Relaxed structures from a DFT study of a free-standing (100) film of 6 cation layers cut from non-polar orthorhombic (Pbcn) HfO2; indexed on a 4.9 × 5.7 × 5.2 Å cell, at -1.5% biaxial strain, bare

They can include metastable forms, forms that only their symmetry keeps from distorting, and reference structures, such as a clean host or a free molecule. Many lattices were held, and may come from another functional. Learned potentials proposed many of the starting structures, and made any amorphous part.

A film (12 Hf and 24 O atoms), relaxed in r2SCAN+rVV10:
36
Lattice="5.1264 0 0 0 5.6226 0 0 0 28.1" pbc="T T F"
O 4.866 2.245 7.008
O 0.26 5.056 7.007
Hf 4.231 0.634 8.017
Hf 0.894 3.446 8.017
O 2.519 2.184 8.75
O 2.606 4.995 8.75
O 0.031 1.782 9.471
O 5.094 4.594 9.471
Hf 1.548 0.522 10.208
Hf 3.577 3.333 10.208
O 2.888 1.591 11.254
O 2.236 4.402 11.254
O 0.344 0.395 11.896
O 4.782 3.206 11.896
Hf 4.085 1.444 12.937
Hf 1.04 4.255 12.937
O 2.596 0.168 13.774
O 2.529 2.98 13.774
O 0.033 2.641 14.326
O 5.092 5.453 14.326
Hf 1.522 1.366 15.163
Hf 3.603 4.178 15.163
O 2.906 2.415 16.205
O 2.218 5.226 16.204
O 0.325 1.219 16.847
O 4.8 4.03 16.846
Hf 4.111 2.287 17.892
Hf 1.014 5.099 17.892
O 2.594 1.027 18.629
O 2.531 3.838 18.629
O 5.081 0.625 19.35
O 0.043 3.436 19.35
Hf 1.667 2.174 20.084
Hf 3.457 4.985 20.084
O 2.301 0.564 21.093
O 2.823 3.375 21.093
